Computed values

Formula & Space group & Method & Net magnetic moment [μB per atom] \\
\hline
GdGaO3 & Pnma & r2SCAN+rVV10 & 0.0 \\